DFT results

Q: What does r2SCAN give for glassy In0.93Zn0.07Ox (remark: a learned potential made the glass)?
A: The low-frequency dielectric constant is 15.5.

Task: estimate the r2SCAN+rVV10 result for amorphous Si51K28B16Li5 oxide (remark: a learned potential made the glass).
Answer: mean bond length 2.129 angstrom and energy of formation -2.75 eV/atom

Task: estimate the r2SCAN+rVV10 result for glassy Si0.72B0.22Mg0.06O1.83 (remark: a learned potential made the glass).
Answer: density 2.172 g/cm³, elastic modulus (E) 55.8 GPa, average coordination number of the cations 3.81, mean bond length 1.601 angstrom and energy of formation -2.87 eV/atom

Q: What does r2SCAN with HSE06's shift give for glassy As0.2Sb0.06Se0.74 (remark: a learned potential made the glass; this method failed a lab check: Tauc gap, between like materials)?
A: The calculated E_g (Tauc) is 1.45 eV.

Task: estimate the HSE06 result for amorphous As27Ge7S66 (remark: a learned potential made the glass).
Answer: calculated electronic band gap ignoring tail states 2.88 eV

Q: What does r2SCAN with HSE06's shift give for glassy Si0.5K0.3P0.15Na0.05O1.55 (remark: a learned potential made the glass)?
A: The calculated E_g (Tauc) is 6.44 eV and the n(633 nm) is 1.465.

Q: What does r2SCAN give for amorphous B/Y-doped SiO2 (15 cation % B and 8 cation % Y) (remark: a learned potential made the glass)?
A: The low-frequency dielectric constant is 4.56.

Task: estimate the r2SCAN result for glassy silicon aluminum oxynitride (Al/(Si+Al) = 0.47, N/(N+O) = 0.07) (remark: a learned potential made the glass).
Answer: low-frequency dielectric constant 5.97

Task: estimate the r2SCAN with HSE06's shift result for amorphous Ge40Te55Se5 (remark: a learned potential made the glass; this method failed a lab check: Tauc gap, between like materials).
Answer: calculated E_g (Tauc) 0.428 eV

Q: What does r2SCAN give for glassy silicon lanthanum oxynitride (La/(Si+La) = 0.22, N/(N+O) = 0.35) (remark: a learned potential made the glass)?
A: The low-frequency dielectric constant is 10.2.

Task: estimate the r2SCAN+D3 result for glassy Ga0.15Ge0.25Si0.1S0.5 (remark: a learned potential made the glass).
Answer: calculated electronic band gap ignoring tail states 1.91 eV

Q: What does r2SCAN with HSE06's shift give for amorphous Hf50Ti42Zr8 oxide (remark: a learned potential made the glass)?
A: The calculated E_g (Tauc) is 4.32 eV and the n(633 nm) is 2.202.

Task: estimate the r2SCAN with HSE06's shift result for amorphous Si68B22P10 oxide (remark: a learned potential made the glass).
Answer: calculated E_g (Tauc) 8.04 eV and n(633 nm) 1.458

Task: estimate the r2SCAN+rVV10 result for glassy Ge0.3Sn0.25Zn0.25W0.2O1.95 (remark: a learned potential made the glass).
Answer: density 5.579 g/cm³, elastic modulus (E) 69.7 GPa, average coordination number of the cations 4.78, mean bond length 1.914 angstrom and energy of formation -1.82 eV/atom

Task: estimate the r2SCAN with HSE06's shift result for glassy As0.5Sb0.13Te0.37 (remark: a learned potential made the glass).
Answer: n(1550 nm) 4.654

Task: estimate the r2SCAN with HSE06's shift result for amorphous Ge44Sb20As6Te30 (remark: a learned potential made the glass; this method failed a lab check: Tauc gap, between like materials).
Answer: calculated E_g (Tauc) 0.313 eV